compound  space group  system  method  result
Ce₃Sn  Pm3̄m, #221  -  DFT (PBE)  mean density of states in a window of roughly ±0.2 eV centred on E_F 2.751 states/eV per atom; Fermi-surface average of v_F 1.583 10⁵ m/s; degree of spin polarisation around E_F 32.32 %; largest local magnetic moment (spin contribution) 0.584 μB
ordered Ta₀.₅Nb₀.₅P  Imm2, #44  +1% uniaxial deformation along [100], cell otherwise fixed  DFT (r2SCAN)  energy relative to the unstrained structure 1.625 meV atom⁻¹; uniaxial stress (tension positive) 3.300 GPa